crystal  method  remark  activation barrier from the separately adsorbed reactants [eV]
step in which adsorbed MoO2Br2 and adsorbed Al react to give adsorbed MoO2Br and adsorbed AlBr on Mo(111)  r²SCAN+rVV10//rev-vdW-DF2  the same calculation in rev-vdW-DF2 missed its lab check  0.89
the reaction cyclo[C(CHCH2)CHCHCHCHCH]* + O* → cyclo[C(CHCH)CHCHCHCHCH]* + OH* on Ru(10-15)  RPBE//rev-vdW-DF2  -  1.87